Compound, Symmetry, Case, Functional, Remark, ⁹³Nb isotropic hyperfine coupling constant [MHz]
monoclinic ZrO2, P21/c, "Nb on Zr's site, charge -1, spin 1, about C1 symmetry, nucleus: Nb with 7 O at 2.11 to 2.28 Å, part of the defect and with the most spin", r²SCAN on HSE06 geometries, "transition-metal guests' couplings missed their lab check; much of the isotropic part may be the PAW potential's error; the PAW potential put a test molecule's isotropic part far off; the orbital term is left out, and may be large; in a test radical the isotropic part was over 25% off the all-electron value", -240